Simulation summary

compound; system; method; remark; harmonic wavenumber [cm-1]
a-SiO2 with 4.1 surface OH sites per nm²; "band of the antisymmetric Si-O stretch of O bonded to two Si (mixed with the O-C stretch of CH3 bonded to O; one mode per cell) at the reacting site after the step O-H* + SiPh(OMe)3 → O-SiPh(OMe)2* + MeOH, 1.5 nm² cell"; PBEsol; "such values missed their lab check in r2SCAN+rVV10; one small patch, and a learned potential made the glass; the product may have lower forms"; 1004